Ca2VTaO6 in P4/mmm, no. 123 | PET-OMat-S (machine-learned potential) | Voigt–Reuss–Hill shear modulus 76.91 GPa | E_Hill 199.6 GPa | elastic stiffness c11 261.0 GPa | elastic stiffness c12 135.3 GPa | elastic stiffness c13 85.37 GPa | elastic stiffness c33 347.9 GPa